We ran AMSET without the carriers' screening of phonons (r2SCAN's bands fitted to HSE06's, with spin-orbit coupling) on ordered Cd0.125Zn0.875Se in F-43m and found that its share of polar phonons in the pure crystal's scattering of electrons at 900 K is 96 %, its ratio of the best axis's peak power factor with electrons at 900 K by AMSET to the worst axis's at that doping is 1.0, its peak power factor with electrons at 900 K by AMSET along the best axis is 5.0 μW/(cm K²), its conductivity with 10¹⁹ electrons per cm³ at 900 K by AMSET is 119 S/cm and its mobility with 10¹⁹ electrons per cm³ at 900 K by AMSET is 74 cm²/(V s). We ran AMSET without the carriers' screening of phonons (r2SCAN's bands fitted to HSE06's, with spin-orbit coupling) on AuInSiTe4 in C2 and found that its share of polar phonons in the pure crystal's scattering of electrons at 900 K is 96 %, its ratio of the best axis's peak power factor with electrons at 900 K by AMSET to the worst axis's at that doping is 1.4, its peak power factor with electrons at 900 K by AMSET along the best axis is 9.9 μW/(cm K²), its conductivity with 10¹⁹ electrons per cm³ at 900 K by AMSET is 50 S/cm and its mobility with 10¹⁹ electrons per cm³ at 900 K by AMSET is 31 cm²/(V s).